* TiP2Se2S4 [Fdd2], gap: HSE06, wavelength: 589, thickness: 500: r2SCAN+rVV10 with independent particles and HSE06's gap, at long wavelengths long-wave refractive index by independent particles 2.56, long-wave birefringence by independent particles 0.295
* iron tetraphosphide (FeP$_{4}$) [P2$_{1}$/c, #14]: r²SCAN (remark: without LO-TO splitting) highest zone-center phonon 529 cm-1
* hafnium vanadium phosphide HfVP [I4/mmm, #139], wavelength: 450, thickness: 10: PBEsol, for the best-conducting or the mean polarisation energy of the lowest plasmon for the best-conducting or the mean polarisation 20.40 eV
* CaY2Te7 [Cmmm]: r2SCAN+rVV10 formation energy -1.18 eV/atom
* Mo2RuB2 [P4/mbm]: r²SCAN density 9.50 g/cm³, cohesive energy 6.31 eV/atom, states at Fermi level 0.574 per eV per atom
* monoclinic lanthanum orthotantalate [P2$_{1}$/c, #14]: r²SCAN density 7.78 g/cm³, energy above competing phases -54 meV/atom, cohesive energy 7.40 eV/atom
* LaThSb2 [R-3m]: isotropic Eliashberg theory in PBEsol superconducting temperature by isotropic Eliashberg theory 0.0 K
* barium aluminum oxide BaAl$_{4}$O$_{7}$ [Pnma, #62]: r2SCAN+rVV10 density 3.76 g/cm³, energy above competing phases 52 meV/atom, cohesive energy 6.42 eV/atom